First-principles data

- V4AuGeN2 (P-6m2): r2SCAN V 3d projected DOS at the Fermi level (states/eV per V atom) 0.76, Au 5d projected DOS at the Fermi level (states/eV per Au atom) 0.10, Ge 4s projected DOS at the Fermi level (states/eV per Ge atom) 0.014, Ge 4p projected DOS at the Fermi level (states/eV per Ge atom) 0.17, N 2p projected DOS at the Fermi level (states/eV per N atom) 0.082
- Li₃ScPu₂Te₆ (C2/m, monoclinic): r²SCAN+rVV10 scandium electric field gradient (Vzz) -0.44 ×10²¹ V/m², quadrupole asymmetry parameter for scandium 0.04, modulus of the scandium nuclear quadrupole coupling e²Qq/h 2.32 MHz, highest-frequency Sc NQR line 0.497 MHz
- Y3Al3Sn2 (Cmcm): r2SCAN calculated band gap with SOC 0.00 eV
- Zr₄TiTe₈ (R3̄m, rhombohedral): r²SCAN+rVV10 shortest Ti–Te distance 2.82 Å, shortest Zr–Te distance 2.89 Å
- MnMoTeO6 (P21212): r²SCAN+U+rVV10 electron effective mass m* (in-plane) 1.1 m0, electron DOS mass mde 2.2 m0, 300 K effective density of conduction-band states NC 8e+19 cm⁻³, splitting between the lowest CB and the next like-spin CB 0.02 eV, effective mass of holes 6.5 m0, in-plane hole effective mass m*h,∥ 4.8 m0
- Ta2PtSe6 (C2/m): r²SCAN+rVV10 ⟨V_Bader⟩(Pt) 17.2 Å^3, ⟨V_Bader⟩(Ta) 13.7 Å^3, ⟨V_Bader⟩(Se) 26.1 Å^3
- ScRuPtGa (F4̄3m, cubic): r2SCAN Sc 3d electron count per atom (filled states) 1.9, scandium 3d band centre (filled states only, Fermi level at zero) -3.14 eV, Ru 4d electron count per atom (filled states) 7.5, ruthenium 4d band centre (filled states only, Fermi level at zero) -2.31 eV, Pt 5d electron count per atom (filled states) 8.9, platinum 5d band centre (filled states only, Fermi level at zero) -4.42 eV
- LiV₃O(PO₄)₃ (P2₁/m, monoclinic): r²SCAN+U spin splitting between the valence band edges 1.79 eV, CBM offset between the two spin channels 0.91 eV
- PtAgAu₃ (C2/c, monoclinic): HSE06 calculated E_gap 0.00 eV
- MgCd₅Cl₁₂ (C2/m, monoclinic): r²SCAN+rVV10 me* 0.41 m0
- KFe₂S₂ (I4/mmm, tetragonal): r2SCAN E above hull 30 meV atom⁻¹, crystal binding energy relative to isolated atoms 4.04 eV per atom, density ρ 3.70 g/cm³
- RbBaMnO4 (Pnma): r²SCAN+U hole effective density of states (Nv) at room temperature 1.6e+20 cm⁻³, energy separation to the next valence band of the same spin 0.00 eV, ΔE to VB top of opposite spin 1.25 eV
- C₁₄H₁₁ClN₂OS (P1̄, triclinic): r²SCAN+rVV10 elastic tensor component C11 13.9 GPa, elastic tensor component C12 9.2 GPa, elastic tensor component C13 8.8 GPa, elastic tensor component C22 19.5 GPa, elastic tensor component C23 7.3 GPa, elastic tensor component C33 31.9 GPa
- Nb₃Rh₂Ir₃ (Pmmm, orthorhombic): r2SCAN Im ε_inter at ħω = 3 eV 27, Im ε_inter at ħω = 5 eV 12
- C8H12N2O4S2Zn (P21): r²SCAN+rVV10 shifted to the HSE06 gap photon energy at which the direct absorption coefficient reaches 1 μm⁻¹ 5.45 eV, calculated absorption onset energy minus bandgap 0.06 eV, photon energy at which the direct absorption coefficient reaches 10 μm⁻¹ 6.88 eV, α at 589 nm (direct transitions only) 0.00 per μm, ideal solar cell efficiency for a 0.5 μm thick absorber with direct absorption only 0.0 %
- ZrNi₄Al₂ (P2₁/m, monoclinic): r2SCAN Re(ε) at 633 nm -0.74, absorptive part ε2 of the complex permittivity for 633 nm light 19
- Ag₃TiSe₄ (P4̄3m, cubic): r²SCAN+rVV10 mean Bader charge on silver atoms 0.30 e, mean Bader charge on titanium atoms 1.61 e, mean Bader charge on selenium atoms -0.63 e
- Ti₈RhCu₃ (P4/mmm, tetragonal): r2SCAN Im ε_inter at ħω = 0.5 eV 68, Im ε_inter at ħω = 0.75 eV 47, Im ε_inter at ħω = 1 eV 44, Im ε_inter at ħω = 1.25 eV 36, Im ε_inter at ħω = 1.5 eV 31, Im ε_inter at ħω = 2 eV 28
- SrRh₂Cu₄ (I4/mmm, tetragonal): r2SCAN Sr 4d projected DOS at the Fermi level (states/eV per Sr atom) 0.40, Rh 4d projected DOS at the Fermi level (states/eV per Rh atom) 0.85, Cu 3d projected DOS at the Fermi level (states/eV per Cu atom) 0.15
- Ra₂CdWO₆ (Fm3̄m, cubic): r2SCAN heat of formation -2.58 eV per atom
- Ca₃BiP (Pm3̄m, cubic): r²SCAN+rVV10 calculated min. direct gap 0.64 eV, calculated band gap with SOC 0.25 eV
- Gd3CuSnS7 (P63): r²SCAN shifted to the HSE06 gap refractive index perpendicular to the c axis at 589 nm 2.82, refractive index at 589 nm for light polarized along c 2.77
- BaAuIn2 (Cmcm): r2SCAN Ba 5p electron count per atom (filled states) 6.0, barium 5p band centre (filled states only, Fermi level at zero) -14.07 eV, Au 5d electron count per atom (filled states) 9.6, gold 5d band centre (filled states only, Fermi level at zero) -4.89 eV, In 5s electron count per atom (filled states) 1.4, indium 5s band centre (filled states only, Fermi level at zero) -5.21 eV
- LaHSe (P6₃/mmc, hexagonal): r²SCAN with spin–orbit coupling SOC-induced valence-band spin splitting 0.00 meV, valence-band spin-splitting coefficient α 0.00 eV Å, CB spin splitting 0.00 meV, conduction-band spin-splitting coefficient α 0.00 eV Å